[r2SCAN] BaNb2O6 in #123 (remark: doubtful): conduction-band effective mass = 0.44 m_0
[SCAN] Ca3PdAs4 in Immm (remark: doubtful: it includes the strain energy of another functional's geometry): E_form = -1.0 eV per atom